Task: estimate the PET-MAD-S 1.6+D3(BJ) (machine-learned potential) result for C48H20Cl4 (P-1) (remark: doubtful: the cell isn't fully relaxed).
Answer: enthalpy of formation -0.02 eV atom⁻¹

Q: What does SevenNet-l3i5 (machine-learned potential) give for Fe2Co4AlZn (P4/nmm)?
A: The enthalpy of formation is -0.26 eV atom⁻¹.

Task: estimate the PET-OMat-S (machine-learned potential) result for Ca2MgAg4Ga3 (P-4m2) (remark: doubtful: it relaxed to a cell whose proportions differ from the given one's by over 8%).
Answer: enthalpy of formation -0.30 eV atom⁻¹

Task: estimate the DFT (r2SCAN) result for Ta3Ru3GeSi2 (P-62m).
Answer: enthalpy of formation -0.57 eV atom⁻¹